DFT (r2SCAN) predicts that ZnAlON (#31) has a bulk modulus of 166 GPa. DFT (r2SCAN) predicts that the tantalum zinc phosphide TaZn2P3 (#36) has a bulk modulus of 76 GPa. DFT (r2SCAN) predicts that the platinum aluminum silicide Pt2AlSi (#31) has a bulk modulus of 186 GPa. DFT (r2SCAN) predicts that Ag16Cd7Mn2Sn7Te24S6I2 (#8) has a bulk modulus of 41 GPa. DFT (r2SCAN) gives D03 Ta3W (#225) a bulk modulus of 230 GPa. DFT (r2SCAN) predicts that intermetallic NaLi2Sc5Co4 (#123) has a bulk modulus of 40 GPa. DFT (r2SCAN) predicts that K2TiGeO5 (P4/nmm) has a bulk modulus of 87 GPa. DFT (r2SCAN) gives GeSi3O8 (#81) a bulk modulus of 22 GPa. DFT (r2SCAN) predicts that CsNaSc2Ir10Ge4 (P4/mmm) has a bulk modulus of 91 GPa. DFT (r2SCAN) predicts that BaRh4Si3 (P4/mmm) has a bulk modulus of 94 GPa. DFT (r2SCAN) predicts that TaMo5HTe8 (P31) has a bulk modulus of 36 GPa. r2SCAN+rVV10 predicts that In3AsSe3 (Pmn21) has a bulk modulus of 32 GPa. DFT (r2SCAN) gives the zirconium cadmium oxide Zr2CdO (#194) a bulk modulus of 125 GPa. DFT (r2SCAN) gives the dysprosium magnesium germanide Dy4Mg7Ge6 (#12) a bulk modulus of 67 GPa. DFT (r2SCAN) gives NaTi4Ta5C8Sb2 (#166) a bulk modulus of 176 GPa. DFT (r2SCAN) gives the indium protactinium oxide InPaO4 (#15) a bulk modulus of 178 GPa. r2SCAN+rVV10 predicts that the platinum telluride Pt8Te7 (#160) has a bulk modulus of 50 GPa. r2SCAN+rVV10 gives Ba5P9 (Fdd2) a bulk modulus of 44 GPa. DFT (r2SCAN) predicts that Ag2CuAsS4 (Pmn21) has a bulk modulus of 62 GPa. DFT (r2SCAN) predicts that TiNbO3(PO4) (P21) has a bulk modulus of 115 GPa. DFT (r2SCAN) gives the molybdenum aluminum silicide Mo6AlSi (#200) a bulk modulus of 250 GPa. r2SCAN+U predicts that titanite-type MnSi2O5 has a bulk modulus of 159 GPa. r2SCAN+rVV10 gives tricopper arsenide (#185) a bulk modulus of 128 GPa. DFT (r2SCAN) predicts that TlTi6O4N4 (P-1) has a bulk modulus of 120 GPa. Experiment gives Dy2O3 (Ia-3) a bulk modulus of 150 GPa (293 K). DFT (r2SCAN) predicts that dysprosium oxide (#206) has a bulk modulus of 156 GPa. DFT (r2SCAN) predicts that the potassium ruthenium iridium arsenide KRuIr3As4 (#28) has a bulk modulus of 37 GPa. r2SCAN+rVV10 gives half-Heusler HfCoSb (#216) a bulk modulus of 158 GPa. r2SCAN+U+rVV10 gives titanium tetrafluoride (#88) a bulk modulus of 29 GPa. DFT (r2SCAN) gives Pd2PtGe3 (Pnma) a bulk modulus of 144 GPa. DFT (r2SCAN) gives intermetallic Ni3Ir2Cu2Pb (#129) a bulk modulus of 103 GPa. DFT (r2SCAN) predicts that the palladium aluminum oxide Pd2AlO6 (#10) has a bulk modulus of 202 GPa. r2SCAN+rVV10 gives CuAu-ordered Ga2SbAs (#115) a bulk modulus of 64 GPa.